LiTi2C (space group No. 160) | DFT-LDA | density of electronic states g(E) within roughly 0.2 eV on either side of the Fermi level: 0.860 states/eV per atom | average Fermi velocity: 2.009 10⁵ m/s
half-Heusler TiCoSb, -1% uniaxial strain along [110] | PET-OMAD-S (machine-learned potential) | strain energy E_s: 0.914 meV atom⁻¹ | uniaxial stress σ (positive in tension): -1.794 GPa
Au5Sn (space group R32), at 15 GPa | rev-vdW-DF2 | density of electronic states g(E) within roughly 0.2 eV on either side of the Fermi level: 0.255 states/eV per atom
NiP2 (space group P21/c) | GGA-PBEsol | polycrystalline transverse sound velocity: 3.919 km/s | Debye temperature from elastic constants: 542.5 K